First-principles data

Compound	Space group	Case	Functional	Remark	Result
Zn₂Cu₄Ca	I4/mmm	in the CaAg₄Zn₂ lattice	DFT-PBEsol	-	electronic DOS in a window of about ±0.2 eV centered on the Fermi energy 0.345 states/eV per atom
Cd₃Sn₂Se₂Te₃	R3m	-	r2SCAN+rVV10	-	electronic DOS in a window of about ±0.2 eV centered on the Fermi energy 0.138 states/eV per atom
NbMoGe2Si2	Amm2	-	r2SCAN+SOC	-	electronic DOS in a window of about ±0.2 eV centered on the Fermi energy 0.286 states/eV per atom
Ga2TeS	R3m	-	DFT-PBEsol	-	electronic DOS in a window of about ±0.2 eV centered on the Fermi energy 0.261 states/eV per atom; average Fermi velocity 7.071 10⁵ m/s
AlTiSr₂O₆	Fm3̄m	-	SCAN	-	electronic DOS in a window of about ±0.2 eV centered on the Fermi energy 0.420 states/eV per atom
GaCuCaSr	Amm2	in the SrCaPdGa lattice	DFT (LDA)	-	electronic DOS in a window of about ±0.2 eV centered on the Fermi energy 0.792 states/eV per atom; average Fermi velocity 3.795 10⁵ m/s
Zr2N	Pnnm	-	HISS	-	electronic DOS in a window of about ±0.2 eV centered on the Fermi energy 0.349 states/eV per atom
IrNb	P4/mmm	biaxially strained by -1.6% in the (110) plane	DFT-r2SCAN	-	electronic DOS in a window of about ±0.2 eV centered on the Fermi energy 0.751 states/eV per atom; average Fermi velocity 6.453 10⁵ m/s; E_strained − E_unstrained 8.012 meV per atom; mean in-plane normal stress in the tension-positive convention -5.127 GPa
NbYN₂	R3̄m	-	HSE12s+SOC	-	electronic DOS in a window of about ±0.2 eV centered on the Fermi energy 0.300 states/eV per atom; average Fermi velocity 6.171 10⁵ m/s
Pt₃Rh	Pmmm	-	DFT-PBEsol	-	electronic DOS in a window of about ±0.2 eV centered on the Fermi energy 1.826 states/eV per atom; average Fermi velocity 3.278 10⁵ m/s; free-carrier plasma energy averaged over all directions 7.912 eV; direction-averaged ρλ 3.511 10⁻¹⁶ Ω m²; total energy with respect to the Pm3̄m structure 3.15 meV per atom
MgNb₂Sc	P4/mmm	-	HISS	doubtful: the average over energy may be far from the value at the Fermi level itself, and can even change the other way	electronic DOS in a window of about ±0.2 eV centered on the Fermi energy 0.771 states/eV per atom
AgTi₆Sb₂	P6̄2m	-	LAK	-	electronic DOS in a window of about ±0.2 eV centered on the Fermi energy 0.795 states/eV per atom
NbHfZrN₃	P3m1	-	r2SCAN+SOC	-	electronic DOS in a window of about ±0.2 eV centered on the Fermi energy 0.331 states/eV per atom
YLaMg₄	F4̄3m	-4.5% biaxial strain parallel to (110), zero out-of-plane strain	DFT-r2SCAN	-	electronic DOS in a window of about ±0.2 eV centered on the Fermi energy 0.844 states/eV per atom; E_strained − E_unstrained 36.25 meV per atom; mean in-plane normal stress in the tension-positive convention -5.236 GPa
B27 titanium monosilicide	-	+1% biaxial strain parallel to (001), zero out-of-plane strain	DFT (LDA)	-	electronic DOS in a window of about ±0.2 eV centered on the Fermi energy 0.322 states/eV per atom
AlIn₃PSb₃	R3m	in the Ga₃AlPSb₃ lattice	r2SCAN+D3(BJ)-ATM	-	electronic DOS in a window of about ±0.2 eV centered on the Fermi energy 0.021 states/eV per atom
Ir4Ni	R-3m	-2% biaxial strain in the (0001) plane	DFT (LDA)	-	electronic DOS in a window of about ±0.2 eV centered on the Fermi energy 1.166 states/eV per atom
Pd₄HfLu₃	Cm	+1.6% [001] uniaxial strain, lateral dimensions fixed	MGGAC	-	electronic DOS in a window of about ±0.2 eV centered on the Fermi energy 0.567 states/eV per atom
Sn₂Au₂Sr	P2₁/m	-	DFT-r2SCAN	-	electronic DOS in a window of about ±0.2 eV centered on the Fermi energy 0.408 states/eV per atom
SnY	Cmcm	-	DFT-HSE06	-	electronic DOS in a window of about ±0.2 eV centered on the Fermi energy 0.438 states/eV per atom; average Fermi velocity 5.876 10⁵ m/s
Nb2SiSb3	P-4m2	-	DFT-r2SCAN	-	electronic DOS in a window of about ±0.2 eV centered on the Fermi energy 0.304 states/eV per atom; free-carrier plasma energy averaged over all directions 2.856 eV; in-plane Drude plasma frequency 3.135 eV; Drude ħω_p (c-axis component) 2.192 eV; direction-averaged ρλ 29.68 10⁻¹⁶ Ω m²; bulk resistivity × MFP, basal plane 25.29 10⁻¹⁶ Ω m²
AuZnRhSc	Pmmm	-	DFT-PBEsol	-	electronic DOS in a window of about ±0.2 eV centered on the Fermi energy 0.487 states/eV per atom; average Fermi velocity 4.824 10⁵ m/s; shear modulus (VRH average) 48.06 GPa; E_Hill 130.4 GPa; free-carrier plasma energy averaged over all directions 4.992 eV; direction-averaged ρλ 11.88 10⁻¹⁶ Ω m²
PdY	Cmcm	-	BEEF-vdW	-	electronic DOS in a window of about ±0.2 eV centered on the Fermi energy 0.714 states/eV per atom; average Fermi velocity 4.762 10⁵ m/s
CoFeSrSi₂	I4̄m2	biaxially strained by +0.75% in the (001) plane	rSCAN	-	electronic DOS in a window of about ±0.2 eV centered on the Fermi energy 0.552 states/eV per atom